Simulation summary

hydroxylated α-cristobalite SiO2(101) (4.9 OH/nm², single silanols), etch step (*CH2)Si(CH3)3 + H2O(g) → *CH3 + Si(CH3)3(OH)(g) (H2O breaking the last Si-C back bond), simulation cell of 1.63 nm² by r²SCAN+rVV10 (remark: not checked against measurements) → energy change on adsorption of the intact reactant (negative if bound) -0.68 eV, net energy change from isolated reactants to isolated products -0.80 eV, energy of reaction from infinitely separated reactants to surface-bound products prior to desorption -1.46 eV, E_des of the gaseous product 0.66 eV